Simulation summary

When TiSi3O8 (space group P3, no. 143) is calculated with SevenNet-0+D3(BJ) (machine-learned potential), the formation energy is -2.9 eV per atom.

We ran PET-OMat-S (machine-learned potential) on Sn5Ge5Si2 (space group Cm) and found that its formation energy is 0.1 eV per atom.

We ran SCAN on ordered Sn0.25Ge0.25Si0.5O2 (space group Pmmm, no. 47) (remark: doubtful: it includes the strain energy of another functional's geometry) and found that its formation energy is -2.2 eV per atom.

We ran SevenNet-l3i5+D3(BJ) (machine-learned potential) on CeCuSiH (space group P-3m1, no. 164) and found that its formation energy is -0.5 eV per atom.

We ran DFT-r2SCAN on Cs4SnPbCl12 (space group P4/mmm, no. 123) (remark: doubtful: it includes the strain energy of another functional's geometry) and found that its formation energy is -1.7 eV per atom.

When WGeSi (space group P4mm) is calculated with DFT-PBEsol, the formation energy is -0.2 eV per atom.

When GdScO3 (space group P3m1, no. 156) is calculated with rSCAN (remark: doubtful: it includes the strain energy of another functional's geometry), the formation energy is -3.7 eV per atom.

We ran MS2 on ordered BaZr0.5Ti0.5O3 (space group Amm2, no. 38) (remark: doubtful: it includes the strain energy of another functional's geometry) and found that its formation energy is -3.4 eV per atom.

We ran PET-OMat-S (machine-learned potential) on ordered Cd0.625Hg0.375S0.875Se0.125 (space group R3m, no. 160) and found that its formation energy is -0.5 eV per atom.

We ran DFT-r2SCAN on Pb3ZrTi2O9 (space group Pm) (remark: doubtful: it includes the strain energy of another functional's geometry) and found that its formation energy is -2.6 eV per atom.

As measured, SiC (cubic, beta, F-43m) has a formation enthalpy of -65.3 kJ/mol (298.15 K). When 33R-SiC (space group R3m, no. 160) is calculated with PET-OMat-S (machine-learned potential), the formation energy is -0.3 eV per atom.

When Ru2AsO (space group Pmm2, no. 25) is calculated with DFT (LDA) (remark: doubtful), the formation energy is 0.0 eV per atom.

Measurements on MoN (phase not stated) find a formation enthalpy of -70 kJ/mol, or -0.363 eV/atom. We ran vdW-DF-cx on MoN (space group P63/mmc, no. 194) (remark: doubtful: it includes the strain energy of another functional's geometry) and found that its formation energy is -0.6 eV per atom.

When Sn3S2Se (space group P-3m1, no. 164) is calculated with DFT (LDA), the formation energy is -0.4 eV per atom.

We ran revPBE on CuPt-ordered InGaSb2 (space group R3m) and found that its formation energy is -0.1 eV per atom.

We ran SevenNet-l3i5 (machine-learned potential) on ScGaAl2O6 (space group R32, no. 155) (R32 order with 25% unlike pairs) and found that its formation energy is -2.8 eV per atom.

We ran DFT-PBEsol on ReMnPt4Ga2 (space group R-3m) and found that its formation energy is -0.1 eV per atom.

When 4H-GeC (started as P63mc (form 1)) is calculated with DFT (LDA), the formation energy is 0.4 eV per atom.

We ran PBE+U on EuRu2Ge (space group P63/mmc) and found that its formation energy is -0.1 eV per atom.

We ran SevenNet-0 (machine-learned potential) on W3HfS4Se4 (space group P-6m2, no. 187) (remark: doubtful: it includes the strain energy of another functional's geometry) and found that its formation energy is -0.8 eV per atom.

We ran MACE-MPA-0+D3(BJ) (machine-learned potential) on CuH2OCl (space group Cmcm, no. 63) and found that its formation energy is -0.8 eV per atom.

When CaC2 (α) is measured, the formation enthalpy is -62.8 kJ/mol (298 K). We ran DFT-r2SCAN on CaC2-III (space group C2/m) (remark: doubtful: it includes the strain energy of another functional's geometry) and found that its formation energy is -0.2 eV per atom.

We ran DFT-PBEsol on B2AsSb (space group P-4m2, no. 115) and found that its formation energy is 0.2 eV per atom.

We ran MACE-MPA-0 (machine-learned potential) on ordered Mg0.75Cd0.25O (space group Cm, no. 8) and found that its formation energy is -2.3 eV per atom.